1. rutile-type ruthenium(IV) oxide (101) surface: r²SCAN surface formation energy 1.6 J m⁻²
2. WC-type VN (P-6m2), (21-30) surface: r²SCAN surface formation energy 3.6 J m⁻²